Simulation summary

Ru solute at the Σ13 (320)/[001] symmetrical tilt grain boundary of fcc Cu, solute at the most compressed Cu site of the GB, 1 atom per 0.69 nm²
functional: DFT (r2SCAN)
remark: this method missed its lab check
E_seg relative to a substitutional site in bulk Cu (negative if bound): 0.40 eV